Formula & Symmetry & Functional & Electronic part of the relative permittivity (ε$_{el}$) & Index of refraction & Birefringence Δn & Reflectance in the transparent region below the gap & α$_e$ [Å³ per formula unit] \\
\hline
Ca2MgGe2O7 & P-421m & HSE06 hybrid DFT & 2.85 & 1.69 & 0.027 & 0.066 & 14.9 \\